Computed values

Crystal; System; Theory; Remark; Result
near-interfacial H_i defect in an a-La2O3/a-SiO2 stack; 4.2 Å into the amorphous SiO2 from interface 1, bonded to 1 O at charge +1, bonded to 1 Si at charge -1; r²SCAN; "one site in one model; not converged with the cell's size; its depth differs with its charge; the same calculation in HSE06 missed its lab check"; effective correlation energy U (charge 0) -2.41 eV
amorphous multicomponent oxide with In, Ga and Zn cations in a mole ratio of 4:1:1; "O atom (bonded to 2 In, 1 Ga and 1 Zn; 2.77 Å from the defect) at an O vacancy with one H 4.2 Å away (charge -1; as H on metal; the missing O was bonded to 1 In and 2 Ga; the metals nearest to the vacant site are Zn at 1.7 Å, In at 1.8 Å, In at 2.3 Å, In at 2.4 Å and Ga at 3.5 Å)"; r²SCAN; "not checked against measurements; a learned potential made the glass; metals trap two of the electrons, and in HSE06 such forms are almost never as stable as charge +1; without the cell's charged background, about 0.2 eV higher per unit of positive charge; with the core hole its sign may differ"; "initial-state O 1s binding-energy shift (relative to its element's mean in the defect-free film) 0.04 eV; initial-state O 1s binding-energy shift (relative to the same atom without the defect) 0.15 eV"
hydroxylated α-Al2O3(0001), with 15.3 bridging OH per nm²; "band of the O-H stretch of OH bonded to two Al (the lower in wavenumber of 2 such; one mode per cell) at the reacting site before the step O-H* + RuCp2 → O-Ru(C5H5)* + CpH, 1.4 nm² cell"; r²SCAN+rVV10; not checked against measurements; infrared intensity (per cell, field normal to the surface) 7.3 km/mol
gaseous Ru(PMe3); name: (trimethylphosphine)ruthenium; binary-encounter-Bethe (BEB) theory on G0W0 levels//ωB97X-D3(BJ); "not checked against measurements; G0W0's first level is far from the vertical ionization energy"; "electron-impact ionization rate coefficient (Maxwellian electrons, kT = 2 eV) 3.7e-15 m³/s; electron-impact ionization rate coefficient (Maxwellian electrons, kT = 3 eV) 1.5e-14 m³/s; electron-impact ionization rate coefficient (Maxwellian electrons, kT = 5 eV) 6e-14 m³/s; electron-impact ionization rate coefficient (Maxwellian electrons, kT = 10 eV) 2.2e-13 m³/s"
interstitial H in amorphous In-Zn oxide (In:Zn = 2:1); 168-atom sample no. 5; HSE06 + transition-state theory with r²SCAN prefactors; "a learned potential made the glass; the activation energy is too high, to judge by measurements"; "log10 of the defect's diffusivity in cm²/s (charge +1, at 100 °C) -18.8; log10 of the defect's diffusivity in cm²/s (charge +1, at 200 °C) -15.0; log10 of the defect's diffusivity in cm²/s (charge +1, at 300 °C) -12.6; log10 of the defect's diffusivity in cm²/s (charge +1, at 400 °C) -10.8"
Ge DB (three Ge back bonds) with the DB atom replaced by Sb near the GeO2/Ge(001) interface; 1.4 Å into the Ge from interface 2; HSE; one site in one model; "net spin moment (charge state 0) 0.00 μB; length of the Sb atom's shortest bond, to Ge (charge state 0) 2.655 Å; intrinsic atomic orbital (IAO) charge of the Sb atom (charge state 0) 0.28 e"
aqueous-phase scission of the tantalum–oxygen bond in TaO(OH)2-OTaO(OH)2 (a molecular model for Ta2O5) by the F⁻ ion; 4 further explicit waters, etchant at 1 mol/L, a path on which the metal first binds the new group; PBE0-D3(BJ)/SMD//B3LYP-D4; "this method missed its lab check; includes the metal's uptake of water; the metal may hold too few waters; forms with a further bridge, which can be much lower, were left out"; Gibbs energy of the product complex relative to the separated reactants (25 °C) -73.4 kJ/mol
initially bare WO3(001) (monoclinic phase) + 1.8 HBr/nm² adsorbed; 1.08 nm² cell; r²SCAN+rVV10; -; shift of the vacuum level from the unmodified surface (against the potential deep in the slab) -0.01 eV